First-principles data

Cd₃Se₂Te (P3m1); Stillinger-Weber (force field); mean atomic volume 29.7 Å3/atom